Simulation summary

According to one-shot HSE06 on r2SCAN+rVV10 orbitals and geometries, a free-standing (010) slab of monoclinic (P21/c) HfO2 with 7 cation layers (bare) (remark: not checked against measurements) has a surface energy γ (mean of both faces) of 1.47 J m⁻² and a relative energy with the bulk monoclinic (P21/c) phase set to zero of 344.6 meV per cation.
At the one-shot HSE06 on r2SCAN+rVV10 orbitals and geometries level, an unsupported 6-cation-layer (100) slab cleaved from ferroelectric o-Hf0.5Zr0.5O2 (Pca21) (polar axis c, Hf and Zr in alternate planes, with 3 H2O taken up on each face per 26 Å² cell) (remark: the same calculation in r2SCAN+rVV10 missed its lab check) shows a surface energy γ (mean of both faces, relative to the crystal and free H2O at 0 K) of -0.31 J m⁻² and a [E(slab + n H2O) − E(bare slab) − n E(H2O)]/n of -0.933 eV.
At the r2SCAN on r2SCAN+rVV10 geometries level, a free-standing (-111) film of 6 cation layers cut from monoclinic (P21/c) ZrO2 (2×1 cell, bare) (remark: not checked against measurements) shows a surface energy γ (mean of both faces) of 1.14 J m⁻², a relative energy with the bulk monoclinic (P21/c) phase set to zero of 263.0 meV per cation and a magnitude of the vacuum-level step across the film of 0.00 eV.
At the r2SCAN+rVV10 level, a free-standing (112)-oriented anatase TiO2 film (I41/amd, 6 cation layers thick) (with 1 H2O taken up on each face per 29 Å² cell) (remark: this method missed its lab check) shows a surface energy γ (mean of both faces, relative to the crystal and free H2O at 0 K) of 0.42 J m⁻² and a [E(slab + n H2O) − E(bare slab) − n E(H2O)]/n of -1.389 eV.